## TiAl2 in Cmmm, Ti_Al-V_Al pair, with lattice parameters ordered a < b
r2SCAN results
remark: not checked against measurements; uses lower magnetic states in which it wasn't relaxed
E_b (positive means attraction) for Al vacancy and Ti on Al's site: 0.15 eV

## TaAl3 in I4/mmm, Ta_Al-V_Al pair, tetragonal D0_22-ordered, space group I4/mmm (No. 139)
RPBE results
remark: not checked against measurements
E_b (positive means attraction) for Al vacancy and Ta on Al's site: 0.26 eV

## a vacancy of S beside a vacancy of S in the same plane in free-standing monolayer SnS (puckered)
r2SCAN+rVV10 results
remark: the same atoms are lower as another defect; not checked against measurements
E_b (positive means attraction) for neutral defects: 0.33 eV

## ScAl3 in Pm-3m, V_Al-V_Sc divacancy
PBEsol results
remark: not checked against measurements
E_b (positive means attraction) for Al vacancy and Sc vacancy: 0.01 eV

## RuSi in Pm-3m, V_Ru-V_Si divacancy
PBEsol results
remark: not checked against measurements
E_b (positive means attraction) for Si vacancy and Ru vacancy: -0.23 eV

## W substituting for Mo adjacent to V_Se in free-standing monolayer 2H-MoSe2
r2SCAN+rVV10 results
remark: not checked against measurements
E_b (positive means attraction) for neutral defects: 0.01 eV

## Re substituting for Mo adjacent to V_Te in free-standing monolayer 2H-MoTe2
rev-vdW-DF2 results
remark: not checked against measurements
E_b (positive means attraction) for neutral defects: 0.43 eV

## AuAl2 in Fm-3m, Au-Al divacancy
r2SCAN results
remark: not checked against measurements
E_b (positive means attraction) for Al vacancy and Au vacancy: 0.25 eV

## YAl3 in P63/mmc, V_Al-V_Y divacancy
PBEsol results
remark: not checked against measurements
E_b (positive means attraction) for Al vacancy and Y vacancy: 0.09 eV

## CaAl2 in Fd-3m, Ca_Al-V_Al pair
r2SCAN results
remark: not checked against measurements
E_b (positive means attraction) for Al vacancy and Ca on Al's site: 0.31 eV

## a vacancy of Se beside a vacancy of Se across the layer in free-standing monolayer 1T-SnSe2
rev-vdW-DF2 results
remark: depends on the cell's size; not checked against measurements
E_b (positive means attraction) for neutral defects: 0.73 eV

## Pd2Si in P-62m, Pd on Si's site paired with one Si vacancy
RPBE results
remark: not checked against measurements; the crystal distorts easily, so it may depend on the cell
E_b (positive means attraction) for Si vacancy and Pd on Si's site: 0.03 eV

## Co substituting for Mo adjacent to V_S in free-standing monolayer 2H-MoS2
HSE06 results
remark: not checked against measurements
E_b (positive means attraction) for neutral defects: 1.85 eV

## Sn on B's site beside a vacancy of N in free-standing monolayer h-BN
r2SCAN+rVV10 results
remark: depends on the cell's size; not checked against measurements
E_b (positive means attraction) for neutral defects: 5.21 eV

## Fe on W's site beside an adatom of H in free-standing monolayer 2H-WSe2
r2SCAN+rVV10 results
remark: the same atoms are lower as another defect; not checked against measurements
E_b (positive means attraction) for neutral defects: 1.62 eV

## LuAl2 in Fd-3m, Lu_Al-V_Al pair
RPBE results
remark: not checked against measurements
E_b (positive means attraction) for Al vacancy and Lu on Al's site: 0.30 eV